Compound	Symmetry	Functional	Energy of formation [eV per atom]	observed
tetragonal Sr4YO4N	I4/m	DFT-r2SCAN	-2.69	-
monoclinic NiSn(OH)6	P2_1	r²SCAN+U	-1.32	-
LiCuZnSiS4	P-421m	DFT-HSE06	-0.52	-
triclinic TcSbAs23Te23Se24	P1	r²SCAN+rVV10	-0.03	-
Ba4La(BO3)3Te	C2221	r²SCAN+rVV10	-3.00	-
tetragonal barium borate	I422	DFT-r2SCAN	-2.63	-
orthorhombic lanthanum(III) tungstate	Pbcn	DFT-HSE06	-2.70	La2W3O12 (C2/c): formation enthalpy = -4540 kJ/mol
TiVO4(OH)	P21/c	r²SCAN+U+rVV10	-2.40	-
orthorhombic LaFeB4	Pbam	DFT-r2SCAN	-0.38	-
trigonal bismuth diselenide	P-3m1	DFT-PBEsol	-0.18	-
monoclinic GaSi22O44(AsO4)	C2	DFT-r2SCAN	-2.88	-
Pb4Al6O13	I-43m	DFT-r2SCAN	-2.53	-
cubic Mg3Al	Pm-3m	DFT-r2SCAN	0.01	-
tetragonal Ca2MgSi2	P4/mbm	DFT-r2SCAN	-0.46	-
monoclinic CsW2ReTe3	P2_1/m	r²SCAN+rVV10	-0.34	-
hP12-tungsten diboride	-	DFT-r2SCAN	-0.33	-